DFT results

## monoclinic ZrO2 (P21/c), chlorine–fluorine defect pair (Cl_O–F_i), charge -1, spin 1/2, on the O site with 3 Zr at a mean 2.09 Å, about C1 symmetry, nucleus: Zr with 7 O at 2.05 to 2.28 Å, 5.63 Å from the atom with the most spin
HSE results
remark: not checked against measurements
⁹¹Zr quadrupole coupling constant CQ: -23.7 MHz
asymmetry parameter η: 0.15